Simulation summary

RbMg4As2P [P4/mmm]; r2SCAN+rVV10; distance to the next valence band: 0.10 eV
ScPtSi2 (scandium platinum silicide) [Pnma]; r²SCAN; interband ε2 (3 eV): 14; interband ε2 (5 eV): 9.3